Calculated properties

NbIrIn (10-10) (P-62m, no. 189), 6.7 Å slab by DFT-HSE06 → computed E_gap 0.00 eV